Na3HSe (Pm-3m) was studied in r2SCAN, where its bulk modulus K equals 29 GPa.
In₂S (No. 164) was studied in PBEsol, where its shear modulus of elasticity equals 12 GPa and its Young's modulus equals 31 GPa.
NbHf₆N₈ (No. 225) was studied in r2SCAN, where its calculated energy band gap equals 0.00 eV.
Within r2SCAN, MoOsB4 (P-6m2) is found to have a shear modulus of elasticity of 243 GPa and a Young's modulus of 582 GPa.